{"compound": "MgGeTeO6", "space_group": "P-31c", "method": "r2SCAN", "Mg root mean square displacement (1D RMSD) at 0 K [Å]": 0.053, "Ge root mean square displacement (1D RMSD) at 0 K [Å]": 0.033, "Te root mean square displacement (1D RMSD) at 0 K [Å]": 0.028, "O root mean square displacement (1D RMSD) at 0 K [Å]": 0.051}